| crystal | system | theory | remark | energy relative to the bulk rock salt (Fm-3m) phase and free H2O at 0 K [meV per cation] |
|---|---|---|---|---|
| 10-cation-layer free-standing (110) slab of NaCl-type MgO (Fm-3m) | 2×2 supercell, 3 H2O adsorbed on each surface per 50 Å² cell | r²SCAN on r²SCAN+rVV10 geometries | not checked against measurements | 35.5 |